First-principles data

orthorhombic Ca₅P₄ (Cmce)
functional: r2SCAN
gap slope with pressure: -32.4 meV/GPa
calculated gap slope with log volume: 1.80 eV
calculated least direct gap slope with log volume: 1.36 eV
hydrostatic bulk modulus: 55.4 GPa